Calculated properties

dissociation of an isolated SnClBr molecule into SnCl and Br⁻ upon capture of a free electron / CCSD(T)//ωB97X-D3(BJ) (remark: not checked against measurements) / thermochemical reaction threshold ΔE(0 K): 0.07 eV
reduced-density amorphous InGaZnO$_{4}$ (ρ = 4.75 g cm⁻³), O atom (bonded to 1 In and 2 Ga; 3.77 Å from the defect) at interstitial H (charge +1; as a hydroxyl; nearest metals Zn at 2.4 Å, In at 2.5 Å, Zn at 2.6 Å, Ga at 3.3 Å and Ga at 3.7 Å) / r²SCAN (remark: such values missed their lab check; a learned potential made the glass) / NQCC C_Q for ¹⁷O: 5.89 MHz / quadrupolar asymmetry: 0.46
regular C-C bond with added 2 F near the interface of SiO2 on the polar faces of 4H-SiC (model 4), depth 1.1 Å in the 4H-SiC, SiO$_{2}$ on Si-face (0001), interface 1 / HSE (remark: one site in one model; the defect moves or rebonds away from this site; not checked against measurements) / passivation energy (negative if exothermic) relative to molecular F$_{2}$, for E$_{F}$ at the 4H-SiC mid-gap: -3.05 eV / passivation reaction energy (negative if exothermic) from 2 HF, releasing H2 (Fermi level at mid-gap of 4H-SiC): 2.76 eV
W(110) (clean surface), C atom (in C4H10AlO; bonded to 3 H and Al) of reacted AlMe2(OiPr) (split into C4H10AlO (on W) and CH3 (on W)), surface coverage 0.88 nm⁻² / r2SCAN+rVV10 (remark: other products may be lower) / d(C–H): 1.09 angstrom / d(C–Al): 1.96 angstrom / vertical distance above the highest heavy atom of the adsorbate-free surface: 4.1 angstrom
pristine anatase TiO$_{2}$(101), etch step Cl2(g) → Cl (on 1 O) + Cl (on 1 Ti) (Cl2 breaking its Cl-Cl bond), periodic surface cell, 1.16 nm² in area / r2SCAN+rVV10 (remark: not checked against measurements) / activation barrier relative to the adsorbed state: 0.77 eV / E$_{TS}$ relative to the separated reactants: 0.32 eV / reverse activation barrier, E$_{a}$,rev: 0.45 eV / overall energy barrier (largest energy rise from any state to any later state): 0.77 eV
pair of neutral F and I atoms in vacuum, spin-polarized (unrestricted), lowest state found / scalar-relativistic r2SCAN / net number of unpaired spins at a separation of 0.2 Å: 2 / net number of unpaired spins at a separation of 0.25 Å: 2 / net number of unpaired spins at a separation of 0.3 Å: 0.00 / net number of unpaired spins at a separation of 0.35 Å: 0.00 / net number of unpaired spins at a separation of 0.4 Å: 0.00 / net number of unpaired spins at a separation of 0.45 Å: 0.00
Mo(110), with half a layer of O in threefold hollows (2×1), C atom (in C3H9Si; bonded to 3 H and Si; one of 3 alike) of the adsorbed product of the step SiMe3(NMe2) → SiMe3* + NMe2*, coverage 0.89 per nm² / r2SCAN ΔSCF on r2SCAN+rVV10 geometries (remark: not checked against measurements; the product may have lower forms; the hole is probably overscreened in this small cell) / C 1s core-level shift vs. C bound to 3 H and Si in gas-phase DMATMS after adding the work function of the adsorbate-free surface: -0.25 eV / screening part of the carbon 1s core-level shift measured from C with 3 H and one Si as bonded neighbours in SiMe3(NMe2) vapour (aligned to the vacuum level by adding the adsorbate-free work function): -1.54 eV
bare (0001) surface of α-Al$_{2}$O$_{3}$, band of the symmetric Si-C stretch of CH3 bonded to Si (mixed with the motion of the slab's own bonds; one mode per cell) at the reacting site after the step SiMe3(NMe2) → SiMe3* + NMe2*, computational cell 1.4 nm² in area / rev-vdW-DF2 (remark: not checked against measurements; the product may have lower forms) / out-of-plane IR intensity per cell: 2.7 km/mol
pair of neutral Sc and Cs atoms in vacuum, lowest-energy state found, zero impact parameter, as a function of c.m. collision energy / scalar-relativistic ωB97M-V (remark: not checked against measurements) / minimum approach distance at an energy of 1000 eV: 0.614 angstrom / minimum approach distance at an energy of 3000 eV: 0.4265 angstrom
baddeleyite-type hafnia, Sr at the Hf position next to C at the O position (SrHf–CO), charge +4, at a 3-fold site of O, C1 symmetry, local vibrational mode: the highest of 4, mainly a stretch of O-C / PBEsol at r2SCAN's lattice (remark: its lab check passed, but had no case like this) / harmonic frequency: 1471 1/cm
the aqueous reaction SiF3(CH2SiH3) + H2O → SiH3(CH3) + SiF3(OH), undissociated molecules at 1 mol/L in pure water, no explicit solvent / ωB97M-V/C-PCM//B3LYP-D4 (remark: checked against only a few measurements) / ΔG at 25 °C: -88.9 kJ mol⁻¹
*CHCH$_{2}$CH$_{2}$C → *CCH$_{2}$CH$_{2}$C + *H over Ir(111) / harmonic transition-state theory on rev-vdW-DF2 (remark: this method missed its lab check on barriers; the saddle has no imaginary mode on a rigid slab) / log10 of the forward rate constant in s⁻¹ at 200 °C: 13.0 / log10 of the forward rate constant in s⁻¹ at 300 °C: 13.1 / log10 of the forward rate constant in s⁻¹ at 400 °C: 13.1 / log10 k$_{b}$ (s⁻¹ per site, unit coverages) at 300 °C: 6.3
hydroxylated ZrO$_{2}$(-111) in the monoclinic phase, with 4.5 bridging OH/nm², bis(ethylcyclopentadienyl)ruthenium adsorbed on a full inhibitor layer of bis(dimethylamino)dimethylsilane (bound by SiMe2(NMe2)2 + H* → SiC4H12N* + C2H7N; 2.3 per nm²), less one molecule per cell,, 1.33 nm² of surface per supercell / transition-state theory on ωB97M-V//r2SCAN+rVV10 (remark: not checked against measurements; with estimated vibrations) / Arrhenius parameter E$_{a}$ of molecular desorption at 250 °C: 1.23 eV / log10[k$_{des}$,mol (s⁻¹)] at 150 °C: 3.6 / log10[k$_{des}$,mol (s⁻¹)] at 250 °C: 6.4 / log10[k$_{des}$,mol (s⁻¹)] at 350 °C: 8.3
β-Ga$_{2}$O$_{3}$ (space group C2/m) doped with 3.2×10²¹ cm⁻³ Si (8.33% substitution on the Ga sublattice), periodic neutral impurity centers, 4 O in the first coordination shell, pristine r2SCAN lattice vectors, non-SOC calculation / TASK on r2SCAN geometries (remark: not checked against measurements) / dopant scattering strength for electrons 1.74 eV from the band edge at scattering vector 0.87 Å⁻¹, as rms matrix element times cell volume: 9 eV Å³
distorted, bare (100) slab of cubic TaN, C atom (bonded to H, C and N, and to Ta of the surface; one of 2 alike) of intact adsorbed pyridine, surface coverage 0.65 nm⁻² / PBEsol ΔSCF on r2SCAN+rVV10 geometries (remark: its lab check passed, but had no case like this; the thin slab distorts; the surface is metastable, as it has a lower form; the slab is probably too thin, so it may be 0.4 eV off) / C 1s binding energy (referenced to the Fermi level, calibrated to one measured line): 285.33 eV
gaseous GeHEt2, name: diethylhydridogermanium / binary-encounter-Bethe (BEB) theory on Hartree-Fock orbitals with an ωB97M-V threshold (remark: not checked against measurements) / Maxwellian electron-impact ionization rate coefficient at T$_{e}$ = 2 eV: 6.8e-16 m³/s / Maxwellian electron-impact ionization rate coefficient at T$_{e}$ = 3 eV: 4.1e-15 m³/s / Maxwellian electron-impact ionization rate coefficient at T$_{e}$ = 5 eV: 2.3e-14 m³/s / Maxwellian electron-impact ionization rate coefficient at T$_{e}$ = 10 eV: 1.1e-13 m³/s
model native oxide of Mo: a-MoO$_{3}$, 4.1 OH nm⁻², reaction HfCp2Me2 → Hf(C5H5)2Me* + Me* (HfCp2Me2 = bis(cyclopentadienyl)dimethylhafnium), 1.46 nm² of surface per supercell / optB88-vdW//r2SCAN+rVV10 (remark: not checked against measurements; one patch of a glass that a learned potential made) / reaction energy to the adsorbed products, relative to the separated reactants: -2.20 eV
Si$_{2}$CN$_{4}$ (silicon carbodiimide nitride) (#41), Al interstitial ($\mathrm{Al_{i}}$) / DD-RSH-CAM (remark: a lower state may be missing; this method missed its lab check) / q$_{max}$ (stable charge states): 3 e
ScAg$_{4}$ (#87), r2SCAN-relaxed structure / LAK / average carrier speed at the Fermi level: 6.32 ×10⁵ m/s
ZrO$_{2}$ (polar orthorhombic, No. 29) doped with Al on 6.25% of cation sites and F on 3.12% of anion sites, zero stress, one Zr$_{30}$Al$_{2}$O$_{62}$F$_{2}$ SQS supercell, coherent switching path through the t-phase / r²SCAN (remark: not checked against measurements) / switching barrier E$_{b}$: 41.9 meV per formula unit / end-point energy difference of the switching path (final minus initial) at fixed dopant arrangement: 26.6 meV per formula unit / spontaneous polarisation along c, taken as half the switched charge: 41.4 μC/cm2
gaseous SiH3(OMe), name: methoxysilane / ωB97X-D3(BJ) / E$_{ZPE}$: 1.843 eV
TiN (titanium nitride) (#225), (2 1 0) surface, outermost N atom of a relaxed 1×1 slab, Ti–N-terminated on both sides, thickness 16.1 Å, interlayer spacing 0.95 Å at the cleavage plane / r²SCAN (remark: r2SCAN probably overstates the clean faces' magnetism) / vertical shift from the bulk lattice site (positive towards the vacuum): 0.01 angstrom / displacement parallel to the surface from the ideal bulk site: 0.09 angstrom / q$_{Bader}$: -1.68 e / shortest N-Ti interatomic distance: 2.01 angstrom
gas-phase ion-pair formation e⁻ + GaMe2(vinyl) → GaMe2⁺ + C2H3⁻ + e⁻ / CCSD(T)//ωB97X-D3(BJ) (remark: not checked against measurements) / thermochemical reaction threshold ΔE(0 K): 8.97 eV
amorphous oxide of In and Ga in the atomic ratio 1:5, In atom (bonded to 5 O; 3.50 Å from the defect) at an O vacancy holding one H (charge -1; as H on metal; the missing O was bonded to 3 Ga; nearest metals Ga at 1.9 Å, Ga at 2.0 Å, Ga at 2.6 Å, Ga at 3.2 Å and Ga at 3.4 Å) / r²SCAN (remark: not checked against measurements; a learned potential made the glass; metals trap two of the electrons, and in HSE06 such forms are almost never as stable as charge +1; without the cell's charged background, about 0.2 eV higher per unit of positive charge; with the core hole its sign may differ) / initial-state In 1s core-level shift (CLS) from the mean In binding energy in the defect-free film: 0.33 eV / initial-state contribution to the In 1s binding energy shift, referenced to the same atom with no defect present: 0.00 eV
HfO$_{2}$/SiO$_{2}$ gate stack on Si$_{0.75}$Ge$_{0.25}$(001) biaxially strained to Si, Si atom (bonded to 1 H at 1.46 Å and 3 O at 1.61 to 1.62 Å; bonded to the added H; 2.9 Å into the amorphous SiO2 from the SiO2/HfO2 interface nearest the channel's upper face) at interstitial H (charge -1; 2.2 Å into the amorphous SiO2 from the Si0.75Ge0.25/SiO2 interface at the channel's upper face) in a stack / r2SCAN ΔSCF on HSE06 geometries (remark: atoms' shifts narrowly missed their lab check; one small model of the interface; the alloy is an ordered stand-in; includes a wider rearrangement of the stack; atoms move off their sites; the frozen core made Si's shifts 12% too large in test molecules) / Si 2p CLS vs. the same atom with the defect absent: -0.38 eV
the reaction CH3C(C)OH* + O* → CH3C(C)O* + OH* on Ru(0001) / RPBE//rev-vdW-DF2 (remark: no saddle was found on the path; the top lies below the separated reactants or products) / barrier along the proposed path, relative to the separately adsorbed reactants: 0.31 eV
gas-phase reaction BiCl2(NEtMe) → BiCl2 + NEtMe / a collision-limit estimate on ωB97M-V//PBE0-D3(BJ) (remark: not checked against measurements) / log10 of an upper bound on the high-pressure rate constant in s⁻¹ at 200 °C: -0.3 / log10 of an upper bound on the high-pressure rate constant in s⁻¹ at 300 °C: 3.2 / log10 of an upper bound on the high-pressure rate constant in s⁻¹ at 400 °C: 5.6
gaseous c-C6H12, name: cyclohexane / binary-encounter-Bethe (BEB) theory on Hartree-Fock orbitals with an ωB97M-V threshold / maximum of the total ionization cross section σ$_{ion}$(E) for electron collisions: 15.6 Å²
pair of neutral Co and Rb atoms in vacuum, state: lowest found, energy reference: free atoms / scalar-relativistic PBE0 (remark: not checked against measurements) / interaction energy at a separation of 0.25 Å: 10206.9 eV / interaction energy at a separation of 0.3 Å: 6757.1 eV / interaction energy at a separation of 0.35 Å: 4469.4 eV / interaction energy at a separation of 0.4 Å: 3078.2 eV / interaction energy at a separation of 0.45 Å: 2208.0 eV / interaction energy at a separation of 0.5 Å: 1617.3 eV
an isolated pair of neutral Ar and Te atoms, lowest electronic state found, relative to the separate atoms / scalar-relativistic r2SCAN (remark: not checked against measurements) / interaction energy at a separation of 0.6 Å: 989.3 eV / interaction energy at a separation of 0.7 Å: 591.6 eV / interaction energy at a separation of 0.8 Å: 373.5 eV / interaction energy at a separation of 0.9 Å: 248.5 eV / interaction energy at a separation of 1 Å: 169.4 eV / interaction energy at a separation of 1.1 Å: 116.9 eV
tetragonal (P42/nmc) Hf0.75Zr0.25O2 with uncompensated vacancies on 3.12% of the O sites, stress-free, one quasi-random Hf24Zr8O62 cell / r2SCAN+rVV10 (remark: not checked against measurements) / smallest of the three pseudocubic lattice parameters: 5.048 angstrom / intermediate edge length of the pseudocubic cell: 5.054 angstrom / long-axis lattice parameter of the pseudocubic cell: 5.170 angstrom
rock-salt magnesium oxide, Os at the Mg position (OsMg), charge-state-specific ground-state geometry / r²SCAN (remark: the supercell may bias an open shell's anisotropy; not checked against measurements) / min. slope of formation energy vs. (001) biaxial tensile strain across orientational variants of the defect, q = +2, E$_{F}$ = VBM: -94 meV/% / max. slope of formation energy vs. (001) biaxial tensile strain across orientational variants of the defect, q = +2, E$_{F}$ = VBM: -75 meV/% / strain sensitivity of the defect formation energy under [110] uniaxial tensile stress, signed minimum over orientations (q = +2, Fermi level at VBM): -44 meV/% / maximum strain derivative of the defect formation energy over orientations, uniaxial tension along [110], charge state +2, Fermi level at the VBM: -36 meV/%